Calculated properties

Formula  Symmetry  Case  Functional  Remark  Result
CoPdSn<sub>2</sub>(10-10) surface  P-3m1  13.6 Å thick layer  BLYP  -  density of electronic states g(E) within roughly 0.2 eV on either side of the Fermi level 0.548 states/eV per atom
Pd<sub>3</sub>AuSn<sub>6</sub>(11-20) surface  R-3m  6.6 Å thick layer  r2SCAN+SOC  doubtful  density of electronic states g(E) within roughly 0.2 eV on either side of the Fermi level 0.476 states/eV per atom
La<sub>6</sub>Ag<sub>5</sub>Al  -  slab model of the (010) surface, thickness ≈ 8 Å, indexed as {110} in the underlying cubic cell, Zn substituted for the outermost Ag  HLE17  doubtful  density of electronic states g(E) within roughly 0.2 eV on either side of the Fermi level 1.935 states/eV per atom
MgY<sub>2</sub>Sc  P4/mmm  -  DFT-LDA  -  density of electronic states g(E) within roughly 0.2 eV on either side of the Fermi level 1.674 states/eV per atom; average band velocity magnitude at E<sub>F</sub> 1.681 10⁵ m/s
La<sub>2</sub>AsSe  I4<sub>1</sub>/amd  -  rev-vdW-DF2  -  density of electronic states g(E) within roughly 0.2 eV on either side of the Fermi level 0.360 states/eV per atom
TiBi<sub>2</sub>(101) surface  I4/mcm  11.2 Å thick layer  r2SCAN+rVV10  -  density of electronic states g(E) within roughly 0.2 eV on either side of the Fermi level 0.629 states/eV per atom
SrRh<sub>2</sub>B<sub>2</sub>  Fddd  -  DFT (PBEsol)  -  density of electronic states g(E) within roughly 0.2 eV on either side of the Fermi level 0.199 states/eV per atom
YHf4Ru5  P4/mmm  (110) surface, 9.1 Å film  r2SCAN meta-GGA  -  density of electronic states g(E) within roughly 0.2 eV on either side of the Fermi level 0.707 states/eV per atom
Ba<sub>6</sub>PdAg<sub>5</sub>(100) surface  Cmmm  8.4 Å thick layer  r2SCAN+D3(BJ)-ATM  -  density of electronic states g(E) within roughly 0.2 eV on either side of the Fermi level 0.841 states/eV per atom
LaNbSi3  P63/mmc  (11-20) surface, 12.4 Å film  SG4  -  density of electronic states g(E) within roughly 0.2 eV on either side of the Fermi level 0.671 states/eV per atom
MoRh<sub>4</sub>(110) surface  I4/m  12.8 Å thick layer  optB86b-vdW  -  density of electronic states g(E) within roughly 0.2 eV on either side of the Fermi level 1.231 states/eV per atom
LaZrCu(001) surface  Cmcm  12.3 Å thick layer  HSE06 hybrid DFT  -  density of electronic states g(E) within roughly 0.2 eV on either side of the Fermi level 0.862 states/eV per atom
MgInAl  P4/nmm  -  r2SCAN meta-GGA  -  density of electronic states g(E) within roughly 0.2 eV on either side of the Fermi level 0.450 states/eV per atom
RhAg<sub>3</sub>Zn<sub>4</sub>(110) surface  P4/mmm  4.3 Å thick layer  r2SCAN+D3(BJ)-ATM  doubtful  density of electronic states g(E) within roughly 0.2 eV on either side of the Fermi level 0.313 states/eV per atom
CrPt<sub>5</sub>(010) surface  Cmmm  11.7 Å thick layer  DFT (PBEsol)  -  density of electronic states g(E) within roughly 0.2 eV on either side of the Fermi level 1.288 states/eV per atom; degree of spin polarisation around E<sub>F</sub> 44.12 %; maximum atom-resolved spin moment 2.424 Bohr magnetons
ZrTi4Mn  C2/m  -  optPBE-vdW  -  density of electronic states g(E) within roughly 0.2 eV on either side of the Fermi level 0.910 states/eV per atom
Pt<sub>2</sub>Ni<sub>3</sub>Al<sub>5</sub>(101) surface  P4/mmm  11.6 Å thick layer  DFT (PBEsol)  -  density of electronic states g(E) within roughly 0.2 eV on either side of the Fermi level 0.434 states/eV per atom
Co5InAl4  P4/mmm  -  PBEsol+SOC  -  density of electronic states g(E) within roughly 0.2 eV on either side of the Fermi level 0.443 states/eV per atom
PtGe2  Fm-3m  (111) surface, 10.4 Å film  r2SCAN meta-GGA  -  density of electronic states g(E) within roughly 0.2 eV on either side of the Fermi level 0.367 states/eV per atom
Fe2Co3Ni2  -  (100) film, about 8 Å thick (on the ordered crystal's own axes), with Ru for the outermost Fe  N12  -  density of electronic states g(E) within roughly 0.2 eV on either side of the Fermi level 1.202 states/eV per atom; degree of spin polarisation around E<sub>F</sub> -35.14 %; maximum atom-resolved spin moment 2.557 Bohr magnetons
BaPdP(100) surface  I4<sub>1</sub>md  10.9 Å thick layer  HSE06 hybrid DFT  -  density of electronic states g(E) within roughly 0.2 eV on either side of the Fermi level 0.507 states/eV per atom
Ti<sub>4</sub>WRu<sub>3</sub>(110) surface  P4/mmm  4.3 Å thick layer  HSE06 hybrid DFT  -  density of electronic states g(E) within roughly 0.2 eV on either side of the Fermi level 0.519 states/eV per atom
Au<sub>3</sub>Ag<sub>2</sub>In<sub>3</sub>(10-11) surface  P6<sub>3</sub>/mcm  11.0 Å thick layer  WC  -  density of electronic states g(E) within roughly 0.2 eV on either side of the Fermi level 0.333 states/eV per atom
Zr2WVC4  -  (11-20) film, about 8 Å thick, with Ta for the outermost Zr  r2SCAN meta-GGA  doubtful: the cells may differ in a second way, such as a distortion that only some of them made, so their differences needn't come from the stated change  density of electronic states g(E) within roughly 0.2 eV on either side of the Fermi level 0.330 states/eV per atom